| Compound | Symmetry | System | Theory | Remark | Result |
|---|---|---|---|---|---|
| calcium barium hafnium oxide CaBaHf₂O₆ | Amm2 | - | PBEsol | doubtful | harmonic mean of the directional hole effective masses 1.945 m_0 |
| Mo-Ru-Ir-Al compound MoRu₂Ir₂Al₄ | P3m1 | - | LDA | - | density of electronic states g(E) within roughly 0.2 eV on either side of the Fermi level 0.745 states/eV per atom |
| barium strontium titanium oxide BaSrTi₂O₆ | P4mm | (001) in-plane biaxial strain of -1.5% | CHGNet 0.3.0 (machine-learned potential) | - | V/N 12.9 Å3/atom |
| BiTeF | P63mc | - | PBEsol+D3(BJ) | - | lowest zone-center optical phonon frequency (negative if imaginary) 11.37 cm^-1 |